gaseous WHCl3, name: trichlorohydridotungsten by ωB97M-V//ωB97X-D3(BJ) => W(5d) character of the attached electron's orbital at the anion's equilibrium geometry 70 %, Cl(3p) character of the attached electron's orbital at the anion's equilibrium geometry 22 %, RMS radius of the excess-electron orbital in the relaxed anion 1.7 Å
the gas-phase reaction MoHF5 → MoF4 + HF by PBE0-D3(BJ) (remark: not checked against measurements; the products need a change of spin) => ΔH‡_298K for a single step 70.3 kJ/mol, one-step entropy change on activation at 298 K and 1 bar 8 J/(mol K)
Al–Ti co-doped polar o-phase HfO2 (Pca2_1) with Al on 6.25% and Ti on 3.12% of cation sites, compensated by vacancies on 1.56% of O sites, zero external stress, single Hf29Al2TiO63 SQS cell, lowest-lying free (unconstrained) switching path found, 32-f.u. cell by HSE06 on r²SCAN+rVV10 geometries (remark: the saddle is unconfirmed) => calculated band gap (at the transition state) 4.93 eV
amorphous form of InGaZnO4, O atom (bonded to 1 Ga and 3 Zn; 2.98 Å from the defect) at an O vacancy (charge +2; the missing O was bonded to 1 In, 1 Ga and 2 Zn; nearest metals Zn at 1.9 Å, Ga at 2.1 Å, Zn at 2.5 Å, In at 3.0 Å and Ga at 3.1 Å) by HSE06 on r²SCAN geometries (remark: such values missed their lab check; a learned potential made the glass) => ¹⁷O NMR quadrupolar coupling parameter C_Q 2.18 MHz
one excess In atom in methyl-terminated silicate glass (SiCOH) having 2 methyl groups per 3 Si atoms, charge state 0, averaged over the lowest-energy site in each cell by DD-PBE0 on r²SCAN geometries (remark: not checked against measurements; the glass is a bond-switching model) => dissolution energy with respect to a free In atom 0.02 eV
oxygen vacancy near the a-Al2O3/a-In3GaZn2O8 interface, z = 1.4 Å into a-Al2O3 (z = 0 at interface 2), bonding neighbors: 3 Al, E_F = 0 at the a-In3GaZn2O8 VBM, O2 molecules as chemical potential reference by r2SCAN meta-GGA (remark: one site in one model; a nearby site is lower; a lower state of another sort isn't counted; includes a wider rearrangement of the stack; a lower structure may be missing; not checked against measurements) => formation energy (q = +2) 2.29 eV
an isolated pair of neutral La and Lu atoms, lowest electronic state found, relative to the separate atoms by scalar-relativistic Hartree-Fock (remark: not checked against measurements) => interatomic potential at 1.5 Å 42.43 eV, interatomic potential at 1.6 Å 29.53 eV, interatomic potential at 1.8 Å 14.47 eV, interatomic potential at 2 Å 6.916 eV, interatomic potential at 2.2 Å 3.235 eV, interatomic potential at 2.4 Å 1.254 eV
monoclinic (P21/c) Hf0.5Zr0.5O2 with Ga on 3.12% and Sc on 3.12% of cation sites and compensating vacancies on 1.56% of O sites, fully relaxed, single Hf15Zr15GaScO63 SQS by r²SCAN+rVV10 => effective coordination number around Sc 6.5, average first-shell bond length of Sc 2.153 Å, effective coordination number around O 3.4, average first-shell bond length of O 2.127 Å
the gas-phase dissociation SiCl2(NHtBu) → SiCl(NHtBu) + Cl by PBE0-D3(BJ)//ωB97X-D3(BJ) (remark: not checked against measurements) => bond strength (BDE, 0 K) 2.85 eV
Ti3AlC(001)–amorphous HfO2–Ti3AlC(001) junction, Si on Hf's site (3.2 Å into the amorphous HfO2 from the electrode's outer plane; nearest its centre are Si at 0.0 Å, O at 1.6 Å and O at 1.6 Å) in a stack by PBEsol on r²SCAN geometries (remark: atoms' shifts narrowly missed their lab check; one small model of the interface; the stack's own moments are left out) => initial-state ΔBE(O 1s) due to the defect (single atom, lower ΔBE of 2 site types 1.6 Å from defect center) 0.43 eV, initial-state O 1s BE shift due to the defect for the atom with the higher of 2 distinct values 1.6 Å from its center 0.66 eV, initial-state ΔBE(O 1s) due to the defect (single atom, lower ΔBE of 2 site types 1.7 Å from defect center) 0.70 eV, initial-state O 1s BE shift due to the defect for the atom with the higher of 2 distinct values 1.7 Å from its center 0.78 eV, initial-state ΔBE(Hf 4f) due to the defect (single atom, lower ΔBE of 2 site types 3.0 Å from defect center) 0.14 eV, initial-state Hf 4f BE shift due to the defect for the atom with the higher of 2 distinct values 3.0 Å from its center 0.26 eV
acid dissociation [Ga(C3H3O4)(H2O)5]²⁺ ⇌ [Ga(C3H2O4)(H2O)4]⁺ + H2O + H⁺ in water, ligand, in any protonation state: malonate by ωB97M-V/C-PCM//B3LYP-D4 with no outer waters and a literature proton hydration energy (remark: the same calculation in ωB97M-V/SMD missed its lab check) => dissociation constant (pKa, 25 °C) -6.2
In-Zn-O in the amorphous phase (In:Zn at. ratio 1:2), H atom (neighbours Zn at 1.66 Å (which has 3 O), Zn at 1.80 Å (4 O); nearest O at 2.38 and 2.61 Å) at interstitial H (charge 0; as H on metal; nearest metals Zn at 1.7 Å, Zn at 1.8 Å, Zn at 2.5 Å, Zn at 3.1 Å and In at 3.3 Å) by LAK on r²SCAN geometries (remark: a learned potential made the glass; the structure isn't a minimum in HSE06; this form is never the stable one in HSE06) => isotropic hyperfine coupling a_iso(¹H) 295 MHz, smallest-magnitude eigenvalue of the ¹H hyperfine matrix 294 MHz, ¹H hyperfine interaction along the principal axis of second-strongest coupling 295 MHz, largest-magnitude principal value of the ¹H hyperfine tensor 297 MHz
(101) surface of α-cristobalite SiO2 with a single-silanol density of 4.9 nm⁻², Hf atom (bonded to 4 Cl, and to 2 O of the surface) of intact adsorbed HfCl4, surface coverage 0.61 nm⁻² by PBEsol ΔSCF on r²SCAN+rVV10 geometries (remark: its lab check passed, but had no case like this; its calibration, in a metal, may not carry over; less sure for a transition metal in a compound) => Hf 4f7/2 XPS peak position on a binding-energy scale zeroed at the adsorbate-free surface's vacuum level and calibrated with one measured line 23.01 eV
gaseous WO2H2, name: dihydridodioxotungsten by ωB97M-V//ωB97X-D3(BJ) (remark: not checked against measurements) => vertical IP 11.86 eV, AIE 11.72 eV, EA_vert 1.71 eV, adiabatic electron affinity 2.10 eV, anion vertical electron detachment energy (VEDE) 2.68 eV
hafnium zirconate [Pc], Fe_Hf, polar orthorhombic phase, Hf and Zr in alternate (001) planes, charge 0, spin 3, about C1 symmetry, nucleus: Hf with 7 O at 2.02 to 2.31 Å, 4.0 Å from the atom with the most spin by PBEsol on HSE06 geometries (remark: a lower, rearranged state exists; not a gapped ground state in this method) => net spin within the atom's Voronoi cell -0.005 electrons
Te-doped tetragonal Hf0.5Zr0.5O2 (P42/nmc) with 6.25% of the cation sites substituted, fully relaxed, single Hf15Zr15Te2O64 SQS by r²SCAN+rVV10 => mean net Bader charge of Te 2.50 e, mean net Bader charge of Hf 2.73 e, mean net Bader charge of Zr 2.70 e, mean net Bader charge of O -1.35 e